trigonal SnSi₂CGe₂ (P3m1) (under -2% of biaxial strain in the (0001) plane (on the ordered crystal's own axes)) was studied in HSEsol, where its calculated highest occupied to lowest unoccupied eigenvalue gap equals 0.050 eV.
Al5P4As (I-4) was studied in HSE06@PBE, where its calculated width of the largest electronic gap close to EF equals 2.243 eV and its calculated highest occupied to lowest unoccupied eigenvalue gap equals 2.243 eV.
The (110) face of tetragonal SnPbTe₂ (P4/mmm) (19.4 Å film) was studied in DFT-r2SCAN (remark: doubtful), where its specific surface energy equals 0.05 J m-2.
The (100) surface of beta-Ga2O3 (C2/m) (11.9 Å film) was studied in DFT (LDA), where its specific surface energy equals 0.86 J m-2.